MgMo2O4 [Fd-3m], at 9 GPa by r2SCAN => density of states N(E) averaged over approximately E$_{F}$ ± 0.4 eV 0.439 states/eV per atom
Mn$_{2}$CrSn [F$\bar{4}$3m, no. 216] by HSE06 => density of states N(E) averaged over approximately E$_{F}$ ± 0.2 eV 0.465 states/eV per atom, spin polarization P close to the Fermi level -49.76 %, single-crystal elastic constant C11 49.71 GPa, single-crystal elastic constant C12 57.88 GPa, single-crystal elastic constant C44 58.01 GPa, maximum local spin moment 4.546 Bohr magnetons